First-principles data

C2H2 on Si(100)-(2×1) with each dimer atom capped by a single H, coverage 0.85 per nm², reacted: 2 of its C on 1 Si, inserted into a surface bond, and in the surface 1 Si-Si bond opened / RPBE-D3//r2SCAN+rVV10 (remark: not checked against measurements; other products may be lower) / reactive adsorption energy from the gas (negative if exothermic) -1.92 eV
adsorbed SOCl2 on the hydroxylated (-111) surface of monoclinic HfO2, with 2.3 terminal and 2.3 bridging OH groups per nm², coverage 0.76 per nm², reacted: split into SOCl (on Hf and O) and Cl (on Hf), 1 S-Cl bond opened / HSE06-D3//r2SCAN+rVV10 (remark: not checked against measurements; other products may be lower) / reactive adsorption energy from the gas (negative if exothermic) -2.69 eV
acetylacetone (enol) adsorbed on amorphous SiO2 with 2.1 OSiMe3 and 2.1 OH per nm², coverage 0.69 per nm², reacted: C6H11O2 (with CH3 from the surface, on Si) / RPBE-D3//r2SCAN+rVV10 (remark: not checked against measurements; one small patch, and a learned potential made the glass; the surface is metastable, as it has a lower form; other products may be lower) / reactive adsorption energy from the gas (negative if exothermic) -0.80 eV
Sn(NMe2)4 adsorbed on bare AlN(10-10), coverage 0.59 per nm², reacted: split into SnC4H12N2 (on Al and N), C2H6N (on Al and N) and C2H6N (on Al), 2 Sn-N and 1 C-H bonds opened and 1 N-H bond formed / RPBE-D3//r2SCAN+rVV10 (remark: not checked against measurements; other products may be lower) / reactive adsorption energy from the gas (negative if exothermic) -6.06 eV
atomic O on β-Si3N4(10-10) with NH2 and NH groups at 4.5 and 4.5 per nm² respectively, coverage 0.76 per nm², reacted: NOH2 (with NH2 from the surface, on Si) / RPBE-D3//r2SCAN+rVV10 (remark: not checked against measurements; other products may be lower) / reactive adsorption energy from the gas (negative if exothermic) -3.35 eV
InEt3 adsorbed on bare amorphous InGaZnO4, coverage 0.86 per nm², reacted: split into InC4H10 (on O) and C2H5 (on In), 1 In-C bond opened / rev-vdW-DF2//r2SCAN+rVV10 (remark: not checked against measurements; one small patch, and a learned potential made the glass; other products may be lower) / reactive adsorption energy from the gas (negative if exothermic) -2.52 eV
GaMe3 adsorbed on bare rutile TiO2(110), coverage 0.87 per nm², reacted: split into GaC2H6 (on O) and CH3 (on O), 1 Ga-C bond opened / r2SCAN+rVV10 (remark: not checked against measurements; electrons probably enter the slab's conduction band, so it's sensitive to the cell and method; depends on the slab's thickness; other products may be lower) / reactive adsorption energy from the gas (negative if exothermic) -1.44 eV
ZnEt2 adsorbed on Ir(111), with a quarter layer of O in fcc hollows (2×2), coverage 0.98 per nm², reacted: split into ZnC2H5 (on Ir) and C2H5 (on Ir), 1 Zn-C bond opened / rev-vdW-DF2 (remark: not checked against measurements) / reactive adsorption energy from the gas (negative if exothermic) -2.39 eV
HF on the clean bixbyite Y2O3(111) surface, coverage 0.52 per nm², reacted: split into F (on Y) and H (on O), 1 F-H bond opened / RPBE-D3//r2SCAN+rVV10 (remark: not checked against measurements) / reactive adsorption energy from the gas (negative if exothermic) -2.66 eV
SiCl4/TiO2-terminated tetragonal SrTiO3(001) (clean), coverage 0.83 per nm², reacted: split into SiCl2 (on O and Ti) and 2 × Cl (on Ti), 2 Si-Cl bonds opened / HSE06-D3//r2SCAN+rVV10 (remark: not checked against measurements; the real surface's reconstruction is left out; other products may be lower) / reactive adsorption energy from the gas (negative if exothermic) -3.80 eV
ZnEt2 on the adsorbate-free Ta(110) surface, coverage 0.81 per nm², reacted: split into ZnC2H5 (on Ta) and C2H5 (on Ta), 1 Zn-C bond opened / r2SCAN+rVV10 (remark: this method missed its lab check; other products may be lower) / reactive adsorption energy from the gas (negative if exothermic) -3.23 eV
Hf(NEt2)4 adsorbed on amorphous Al2O3 with 7.2 OH per nm², coverage 0.45 per nm², reacted: HfC16H41N4 (with H from the surface, on O) / RPBE-D3//r2SCAN+rVV10 (remark: not checked against measurements; one small patch, and a learned potential made the glass; the surface is metastable, as it has a lower form; other products may be lower) / reactive adsorption energy from the gas (negative if exothermic) -2.42 eV
SiH2I2 on Ge(100)-(2×1) with each dimer atom capped by a single Cl, coverage 0.78 per nm², reacted: split into SiH2ClI (with Cl from the surface, unbound) and I (on Ge), 1 I-Si bond opened / rev-vdW-DF2//r2SCAN+rVV10 (remark: not checked against measurements; other products may be lower) / reactive adsorption energy from the gas (negative if exothermic) -0.70 eV
SiH2(NEt2)2 adsorbed on hydroxylated rutile SnO2(110), with 4.7 terminal OH and 4.7 bridging OH per nm², coverage 0.58 per nm², reacted: SiC8H23N2 (with H from the surface, on O) / RPBE-D3//r2SCAN+rVV10 (remark: not checked against measurements; depends on the slab's thickness; other products may be lower) / reactive adsorption energy from the gas (negative if exothermic) -0.99 eV
SiH2Cl2 adsorbed on bare Si0.5Ge0.5(100), with buckled dimers (p(2×2)), coverage 0.82 per nm², reacted: split into SiH2Cl (on Ge) and Cl (on Si), 1 Si-Cl bond opened / r2SCAN+rVV10 (remark: this method missed its lab check; one random arrangement of the alloy; other products may be lower) / reactive adsorption energy from the gas (negative if exothermic) -2.03 eV
NF3/monoclinic ZrO2(-111) adsorption system, bare surface, coverage 0.75 per nm², reacted: split into NO (with O from the surface, unbound) and 3 × F (on Zr), 3 F-N bonds opened / HSE06-D3//r2SCAN+rVV10 (remark: not checked against measurements; other products may be lower) / reactive adsorption energy from the gas (negative if exothermic) -5.62 eV
SiH2(NHtBu)2 adsorbed on Ru(0001), with a quarter layer of O in hcp hollows (2×2), coverage 0.57 per nm², reacted: split into SiC8H20N2 (on O and Ru) and 2 × H (on Ru), 2 Si-H bonds opened / r2SCAN+rVV10 (remark: not checked against measurements; other products may be lower) / reactive adsorption energy from the gas (negative if exothermic) -3.56 eV
GeH4 adsorbate on the clean (0001) surface of cobalt, coverage 1.19 per nm², reacted: split into GeH (on Co) and 3 × H (on Co), 3 Ge-H bonds opened / vdW-DF2 (remark: the same calculation in r2SCAN+rVV10 missed its lab check) / reactive adsorption energy from the gas (negative if exothermic) -1.49 eV
TiCl4 adsorbate on a clean IrO2(110) substrate, coverage 0.83 per nm², reacted: split into TiCl3 (on Ir and O) and Cl (on Ir), 1 Ti-Cl bond opened / r2SCAN+rVV10 (remark: this method missed its lab check; the thin slab distorts; other products may be lower) / reactive adsorption energy from the gas (negative if exothermic) -5.59 eV
acetic acid adsorbed on bare CoSi2(111), ending in a Si-Co-Si trilayer, coverage 0.91 per nm², reacted: split into C2H3O (on Co and Si) and OH (on Si), 1 C-O bond opened / vdW-DF2 (remark: not checked against measurements; other products may be lower) / reactive adsorption energy from the gas (negative if exothermic) -1.02 eV
SnH4 adsorbed on bare Cu(111), coverage 1.14 per nm², reacted: split into SnH2 (on Cu) and 2 × H (on Cu), 2 Sn-H bonds opened / rev-vdW-DF2 (remark: the same calculation in r2SCAN+rVV10 missed its lab check) / reactive adsorption energy from the gas (negative if exothermic) -1.52 eV
RuO4 adsorbate on the clean (110) surface of tungsten, coverage 0.88 per nm², reacted: split into Ru (on W) and 4 × O (on W), 4 Ru-O bonds opened / rev-vdW-DF2 (remark: the same calculation in r2SCAN+rVV10 missed its lab check; other products may be lower) / reactive adsorption energy from the gas (negative if exothermic) -13.35 eV
PhSH adsorbed on bare θ-TaN(0001), ending in Ta, coverage 1.12 per nm², reacted: split into C6H5S (on Ta) and H (on Ta), 1 S-H bond opened / rev-vdW-DF2 (remark: the same calculation in r2SCAN+rVV10 missed its lab check; the surface is metastable, as it has a lower form; other products may be lower) / reactive adsorption energy from the gas (negative if exothermic) -7.05 eV